Simulation summary

formula & method & shortest adatom–Se bond length at the saddle point of the hop with the lowest activation energy [Å] & transition-state height above the clean surface's topmost atom, for the lowest-barrier hop [Å] & Bader charge in the transition state (TS) of the easiest hop [e] & absolute Hirshfeld spin moment of the adatom at the saddle point of the easiest hop [μ_B] \\
\hline
single Bi atom adsorbed on monolayer WSe₂ & r2SCAN+rVV10 & 3.63 & 3.23 & 0.07 & 2.69 \\
single Pd atom adsorbed on monolayer MoSe₂ & r2SCAN+rVV10 & 2.43 & 1.74 & 0.09 & 0.00 \\